MnFePtNi (space group Imm2) | r2SCAN meta-GGA (remark: doubtful: it relaxed to a cell whose proportions differ from the given one's by over 8%) | cell volume per atom 13.1 Å³/atom
Ga2TeSe (space group P-6m2) | vdW-DF2 | cell volume per atom 31.5 Å³/atom